Compound & Space group & Case & Functional & Remark & Result \\
\hline
HfSiO₄ & I4₁/amd, no. 141 & Ti-vacancy pair (Ti_Hf–Vac_O), charge -2, spin 1, about Cs symmetry & r2SCAN on HSE06 geometries & - & net spin on all the Hf atoms 0.11 electrons; net spin on all the O atoms 0.23 electrons; net spin on all the Si atoms 0.07 electrons; net spin on all the Ti atoms 1.59 electrons \\
monoclinic ZrO₂ & P2₁/c, no. 14 & Hf-N pair (Hf_Zr–N_O), charge 0, spin 1/2, on the O site with 3 Zr at a mean 2.09 Å, about C1 symmetry & r2SCAN on HSE06 geometries & this charge is never the stable one & net spin on all the Hf atoms -0.01 electrons; net spin on all the N atoms 0.83 electrons; net spin on all the O atoms 0.18 electrons; net spin on all the Zr atoms -0.01 electrons \\
C-type Y₂O₃ & - & Hf-vacancy pair (Hf_Y–Vac_Y), charge -1, spin 1/2, on the Y site with 6 O at a mean 2.28 Å and the Y site with 6 O at a mean 2.28 Å, about C1 symmetry & DD-PBE0 on HSE06 geometries & this charge is never the stable one & net spin on all the Hf atoms 0.00 electrons; net spin on all the O atoms 1.02 electrons; net spin on all the Y atoms -0.02 electrons \\
monoclinic HfO₂ & - & Mg-W pair (Mg_Hf–W_Hf), charge +1, spin 1/2, about C1 symmetry & PBEsol on HSE06 geometries & this charge is never the stable one & net spin on all the Hf atoms -0.03 electrons; net spin on all the Mg atoms 0.00 electrons; net spin on all the O atoms 1.04 electrons; net spin on all the W atoms 0.00 electrons \\